Computed values

r2SCAN gives Cs1 I4 Tl3 in R-3m an indirect-gap exciton binding energy corrected for screening by lattice polarization of 0.1399 eV, a phonon-screened binding energy Eb of the lowest-energy exciton of 0.1399 eV, a radius of the lowest excitonic state with phonon screening of 7.8 Å, a relative lowering of the ground-state exciton binding energy by lattice polarization of 37 %, a 90th-percentile phonon energy weighted by contribution to ionic screening of 11 meV and a ratio Eb/ħω_ph for the direct exciton and the highest-frequency polar phonons of 11.8.
r2SCAN+rVV10 gives Cs1 I2 Tl1 in P4/mmm an indirect-gap exciton binding energy corrected for screening by lattice polarization of 0.1099 eV, a phonon-screened binding energy Eb of the lowest-energy exciton of 0.1099 eV, a radius of the lowest excitonic state with phonon screening of 8.4 Å, a 90th-percentile phonon energy weighted by contribution to ionic screening of 12 meV, a relative lowering of the ground-state exciton binding energy by lattice polarization of 45 % and a ratio Eb/ħω_ph for the direct exciton and the highest-frequency polar phonons of 6.28.